Simulation summary

With r²SCAN+rVV10, we obtain for hexagonal tungsten diselenide (0001) on cubic beryllium selenide (110) a W_sep of 0.232 J m⁻², a shortest nearest-neighbour distance across the interface of 3.49 Å and a dipole-induced potential shift at the interface of 0.0352 eV.

With r²SCAN+rVV10, we obtain for rock-salt potassium fluoride (100) on cubic SrN2O6(100) a W_sep of 0.171 J m⁻², a shortest nearest-neighbour distance across the interface of 2.99 Å and a dipole-induced potential shift at the interface of 0.0352 eV.